Simulation summary

DD-PBE0 on r2SCAN geometries gives amorphous silicon oxycarbide with 9% C and without H, containing one interstitial Co atom (-1 charge state, Fermi level at the middle of the gap, averaged over supercells using the most stable site in each) (remark: not checked against measurements; the glass is a bond-switching model) a solution energy (against a free Co atom) of 0.11 eV.
r2SCAN-D4/SMD//B3LYP-D4 with no outer waters gives [MoO(OH)3(H2O)](aq) + C2H8O7P2(aq) = [MoO(C2H6O7P2)(OH)(H2O)2](aq) + H2O (ligand, in any protonation state: 1-hydroxyethane-1,1-diphosphonate) (remark: not checked against measurements, and ωB97M-V/SMD's mean absolute error on binding constants is 9.3 log units) a log10 of the equilibrium constant at 25 °C of 8.7.
DFT-LDA gives the tetragonal (P42/nmc) phase of HfO2 doped with Mg on 6.25% of cation sites, with 3.12% of the O sites vacant for charge compensation (in-plane lattice fixed to the polar phase's (111) plane at -2% biaxial strain, most stable orientation of this phase, one Hf30Mg2O62 special quasirandom structure) (remark: not checked against measurements; the tetragonal cell is distorted, and is tetragonal only on average) a shortest edge of the pseudocubic cell of 5.015 Å, a middle edge of the pseudocubic cell of 5.028 Å and a longest edge of the pseudocubic cell of 5.142 Å.
RPBE//r2SCAN+rVV10 gives the etch step (*NH)2(*O)SiF + HF(g) → (*NH)2SiF2 + *OH (HF breaking the Si-O back bond, with a neighbouring group of the surface as the proton's relay) on amorphous Si2N2O surface bearing 1.7 NH2 groups, 3.4 OH groups and 3.4 NH groups per square nanometer (cleaving the 1.64 Å bond of the Si initially bound to F, O, N and N at 1.59, 1.64, 1.69 and 1.71 Å, respectively, 1.18 nm² slab cell) (remark: not checked against measurements; one patch of a glass that a learned potential made; one site of one small amorphous model; the surface is metastable, as it has a lower form) an adsorption energy before reaction (negative if bound) of -0.57 eV and a reaction energy (from the separated reactants to the product, at the best site found) of -0.55 eV.
ωB97X-D3(BJ) gives the pre-reaction complex of the gas-phase ligand exchange HfH2F2 + AlH3 → HfH3F + AlH2F (multiplicity = 1) a Hf-F distance (bond that the reaction breaks) of 1.91 Å, a Hf-F Mayer bond order (bond that the reaction breaks) of 1.02, a Al-H distance (bond that the reaction breaks) of 1.70 Å, a Al-H Mayer bond order (bond that the reaction breaks) of 0.55, a Hf-H distance (bond that the reaction forms) of 2.06 Å and a Hf-H Mayer bond order (bond that the reaction forms) of 0.40.
r²SCAN predicts that ordered Se-for-Mo substitution (1 per 16 Mo sites) in molybdenum [Im-3m, cubic] (neutral Mo15Se supercell, space group Pm-3m, uniaxial tension along [100], transverse stresses relaxed) has a strain energy (at 1% tensile strain) of 1.5 meV/atom, a strain energy (at 2.5% tensile strain) of 9.0 meV/atom, a strain energy (at 5% tensile strain) of 34.2 meV/atom, a strain energy (at 7.5% tensile strain) of 72.6 meV/atom, a strain energy (at 10% tensile strain) of 121.1 meV/atom and a strain energy (at 12.5% tensile strain) of 175.9 meV/atom.
r2SCAN ΔSCF on r2SCAN+rVV10 geometries predicts that a C atom (bonded to 3 H and C; one of 8 alike) of intact adsorbed Ti(OiPr)4 on bare α-Al2O3(0001) (coverage 0.73 per nm²) (remark: not checked against measurements) has a core-level C 1s binding-energy shift (relative to C bonded to 3 H and C in gaseous Ti(OiPr)4) of -0.20 eV and an initial-state part of the C 1s shift (relative to C bonded to 3 H and C in gaseous Ti(OiPr)4) of 0.60 eV.
harmonic transition-state theory on RPBE//rev-vdW-DF2 predicts that SiHCl3* dissociation to SiHCl2* and Cl* on the Ni/Si-terminated NiSi(111) surface at a preadsorbed Ni coverage of 7.8 nm⁻² (1.16 nm² of surface per periodic cell) (remark: an adsorbed state may be short-lived; it may split as it lands; only an estimate, as no saddle converged) has a log10 of the forward rate constant in s⁻¹ (200 °C) of 9.9, a log10 of the forward rate constant in s⁻¹ (300 °C) of 10.3 and a log10 of the forward rate constant in s⁻¹ (400 °C) of 10.6.
r2SCAN+rVV10 predicts that (Sr, Mo) co-doped monoclinic HfO2 (P21/c) with 3.12% Sr and 3.12% Mo on the cation sites (zero external stress, random alloy modelled by one Hf30SrMoO64 SQS) has a density of 9.900 g/cm³ and an effective polar phonon frequency of 336 cm-1.
harmonic transition-state theory on rev-vdW-DF2 gives the reaction SiH2I2* → SiHI2* + H* on Co/Si-terminated CoSi(100) precovered with 20.5 Co per nm² (1.17 nm² cell) (remark: this method missed its lab check on clean surfaces' barriers; an adsorbed state may be short-lived; it may split as it lands; the saddle is mainly another motion than the bond's breaking; further bonds break past the saddle) a log10 of the forward rate constant in s⁻¹ (200 °C) of 12.1, a log10 of the forward rate constant in s⁻¹ (300 °C) of 12.2 and a log10 of the forward rate constant in s⁻¹ (400 °C) of 12.3.
PBEsol (partly with r2SCAN force constants) + T-matrix and Boltzmann transport predicts that a manganese substitutional on gallium in cubic gallium antimonide (defect charge -1, spin moment 5 μB, concentration 1·10²⁰ cm⁻³, neglecting scattering by free electrons and holes) (remark: the same calculation in r2SCAN missed its lab check on dopants that give free carriers; leaves out scattering by the defect's spin or reorientation; the host's gap nearly or wholly closes in this functional) has a lattice thermal conductivity at 300 K (with only the defect's mass change) of 29.5 W/(m K).
TASK predicts that an O vacancy near the interface of amorphous SiO2 on amorphous InGaZnO4 (0.8 Å into the amorphous InGaZnO4 from interface 1) (remark: one site in one model; one charge is only metastable; the glass itself may hold the carrier; includes a wider rearrangement of the stack; an unsure charge correction; a lower structure may be missing; the same calculation in HSE06 missed its lab check) has a transition level above valence band of amorphous InGaZnO4 (+2/+1) of 2.90 eV.
r2SCAN ΔSCF on HSE06 geometries predicts that a Si atom (bonded to 2 O at 1.76 to 1.79 Å, 1 C at 1.81 Å and 1 Si at 2.31 Å; 2.6 Å from the defect's centre; 0.8 Å into the amorphous SiO2 from the interface) at Si on C's site (charge +2; 0.3 Å into the 4H-SiC from the interface) in a stack of SiO2 on a 4H-SiC(11-20) substrate (remark: atoms' shifts narrowly missed their lab check; one small model of the interface; includes a wider rearrangement of the stack; atoms move off their sites; the frozen core made Si's shifts 12% too large in test molecules; not converged with the cell's size) has a core-level Si 2p binding-energy shift (relative to the same atom without the defect) of 1.58 eV.
rev-vdW-DF2 gives Ru(acac)3 adsorbed on Ru(10-15) precovered with 5.9 NH per nm² (1.69 nm² cell, acac: acetylacetonate) (remark: this method missed its lab check on clean surfaces; the layer rearranges into a higher form than its reference, and a lower one may exist; the search may have missed a lower arrangement of the layer) an adsorption energy (negative if bound) of -2.52 eV and a change in adsorption energy from the clean surface (positive if weaker) of 3.08 eV.
DD-PBE0 on HSE06 geometries predicts that a lutetium–niobium defect pair (Lu_Hf–Nb_Hf) in monoclinic hafnia [P21/c, monoclinic] (charge -1, spin 1/2, about C1 symmetry, nucleus: Nb with 7 O at 2.00 to 2.27 Å, part of the defect and with the most spin) (remark: transition-metal guests' couplings missed their lab check; much of the isotropic part may be the PAW potential's error; the PAW potential put a test molecule's isotropic part far off; the orbital term is left out, and may be large) has an isotropic ⁹³Nb hyperfine coupling a of -243 MHz.
r²SCAN gives the boron interstitial in alpha-quartz silicon dioxide (overall spin moment 1 μB when the defect charge is 0, 0 μB when it is -1, metastable arrangement when it is -1) (remark: one charge is never the lowest (negative U)) a mass-weighted displacement ΔQ between the charge states (0/-1) of 6.74 amu^½ Å and a largest displacement of an atom between the charge states (0/-1) of 0.73 Å.
RPBE//rev-vdW-DF2 predicts that the reaction EtCpH* → (EtCp)* + H* on Al-terminated Ni2Al3(10-11) (EtCpH: 1-ethylcyclopentadiene) has an activation barrier from the adsorbed reactant of 0.48 eV and an energy of the transition state relative to the gas-phase reactant of -0.26 eV.
r²SCAN gives an O atom (bonded to 1 Ga and 2 Zn; 3.12 Å from the defect) at an O vacancy (charge 0; the missing O was bonded to 2 Ga and 1 Zn; nearest metals Ga at 1.4 Å, Zn at 1.9 Å, Ga at 2.0 Å, Ga at 3.3 Å and Ga at 3.4 Å) in amorphous GaZnO_x (Ga/Zn = 1/1) (remark: not checked against measurements; a learned potential made the glass; with the core hole its sign may differ) an initial-state O 1s binding-energy shift (relative to its element's mean in the defect-free film) of -0.48 eV and an initial-state O 1s binding-energy shift (relative to the same atom without the defect) of -0.13 eV.
r2SCAN ΔSCF on r2SCAN+rVV10 geometries gives an F atom (in F5W; bonded to W, and to Ga of the surface) of the adsorbed product of the step WF6 → WF5* + F* on bare GaN(10-10) surface (coverage = 1.01/nm2) (remark: not checked against measurements; the product may have lower forms) a core-level F 1s binding-energy shift (relative to F bonded to W in gaseous WF6) of -2.54 eV, an initial-state part of the F 1s shift (relative to F bonded to W in gaseous WF6) of -0.91 eV and a final-state (screening) part of the F 1s shift (relative to F bonded to W in gaseous WF6) of -1.63 eV.
HSE gives a copper substitutional on hafnium in zircon-type hafnium orthosilicate (charge 0, spin 3/2, about Cs symmetry, nucleus: Cu with 6 O at 1.98 to 2.18 Å, part of the defect and with the most spin) (remark: transition-metal guests' couplings missed their lab check; a lower, rearranged state exists; the ground state is unsure; much of the isotropic part may be the PAW potential's error; the orbital term is left out, and may be large) an isotropic ⁶³Cu hyperfine coupling a of -181 MHz.
binary-encounter-Bethe (BEB) theory on G0W0 levels//ωB97X-D3(BJ) gives gaseous Pd(allyl) (name: (allyl)palladium) (remark: not checked against measurements) a total electron-impact ionization cross section at 50 eV of 16.0 Å², a total electron-impact ionization cross section at 70 eV of 16.6 Å², a total electron-impact ionization cross section at 100 eV of 16.1 Å², a total electron-impact ionization cross section at 200 eV of 12.9 Å², a total electron-impact ionization cross section at 500 eV of 7.67 Å² and a total electron-impact ionization cross section at 1000 eV of 4.67 Å².
ωB97M-V/SMD//B3LYP-D4 predicts that the H3PO4-promoted aqueous-phase hydrolysis of the Ge-Si linkage in the Ge(SiH3)3-SiH3 cluster representing SiGe (reactants plus 3 explicit H2O, etchant conc. 1 M, direct non-adduct route) (remark: this method missed its lab check) has a Gibbs energy of the reactant complex relative to the separated reactants (25 °C) of 34.2 kJ/mol, a Gibbs energy of the transition state relative to the separated reactants (Ge-O forms, Ge-Si breaks and H transfer, 25 °C) of 199.2 kJ/mol and a Gibbs energy of the product complex relative to the separated reactants (25 °C) of 48.3 kJ/mol.
LAK gives V_O in a Ti3AlC(001)/m-HfO2(001)/Ti3AlC(001) stack (in m-HfO2, 4.1 Å from the outermost atomic plane of the electrode at interface 1, coordinated by 4 Hf, 7.5×10¹³ cm⁻²) (remark: one site in one model) a number of Bader electrons that the electrode gains from the defect of -0.08.
r2SCAN on HSE06 geometries predicts that Ni on Ge's site in rutile GeO2 [P42/mnm] (charge -2, spin 1, about D2h symmetry, nucleus: Ge with 6 O at 1.80 to 1.93 Å, 3.43 Å from the atom with the most spin, mean of 4 alike) (remark: the isotropic part lacks core polarization) has an isotropic ⁷³Ge hyperfine coupling a of -3.41 MHz and an axial ⁷³Ge hyperfine coupling b (A∥ = a + 2b) of -0.11 MHz.